hafnon (hafnium silicate), Hᵢ | r2SCAN meta-GGA | Q_Bader(H), q = +1: 0.63 e | Q_Bader(H), q = -1: -0.76 e
ZrO2 in Pca21, interstitial H | r2SCAN meta-GGA | Q_Bader(H), q = +1: 0.57 e | Q_Bader(H), q = -1: -0.52 e
H_i defect in a W(001)–orthorhombic Hf₀.₅Zr₀.₅O₂–W(001) heterostructure, 3.0 Å inside the electrode from interface 1, 7.5×10¹³ per cm² | LAK (remark: one site in one model) | net Bader charge of the H atom: -0.66 e
H interstitial in a Pt(111)/monoclinic HfO₂(010)/Pt(111) stack, 3.8 Å inside the electrode from interface 1, 9.4×10¹³ per cm² | LAK (remark: one site in one model; only metastable here; run without spin) | net Bader charge of the H atom: -0.07 e